Simulation summary

crystal & case & theory & remark & result \\
\hline
surface reaction CH$_{3}$CH$_{2}$CH$_{2}$C_ads → CH$_{3}$CH$_{2}$CHC_ads + H_ads on IrAl(110), Al/Ir termination & - & optB88-vdW//rev-vdW-DF2 & the same calculation in rev-vdW-DF2 missed its lab check & activation barrier from the adsorbed reactant 0.69 eV \\
Pt(MeCp)Me3 adsorbed on a free monolayer of MoS2, with one top S in 16 missing & coverage 0.72 per nm², intact & rev-vdW-DF2//r2SCAN+rVV10 & not checked against measurements; a bond of the surface opens & adsorption energy (negative if bound) -0.62 eV \\
the reaction SiI2* → SiI* + I* on Si-terminated Mo3Si(110) & - & harmonic transition-state theory on optB88-vdW//rev-vdW-DF2 & the same calculation in rev-vdW-DF2 missed its lab check on barriers; no saddle, and the path may rise further & log10 of the forward rate constant in s⁻¹ (200 °C) 12.0; log10 of the forward rate constant in s⁻¹ (300 °C) 12.1; log10 of the forward rate constant in s⁻¹ (400 °C) 12.1; log10 of the backward rate constant in s⁻¹ (300 °C, per site at unit coverages) 12.7; log10 of the reaction probability per collision from the gas (300 °C) 0.0 \\
chlorine substituted for titanium at the (131) twin boundary in C54-structured TiSi$_{2}$ & one solute atom per 0.73 nm², with a the shortest axis and c the longest & r2SCAN meta-GGA & not checked against measurements; a lower, rearranged form isn't counted & Rice-Wang change in the work of separation per solute atom (negative if embrittling) (solute at its most stable site on either fracture surface) -4.61 eV; change in the work of separation per area (solute at its most stable site on either fracture surface) -1.01 J/m²; free-surface segregation energy from a substitutional site in bulk TiSi2 (negative if bound) (solute at its most stable site on either fracture surface) -5.85 eV \\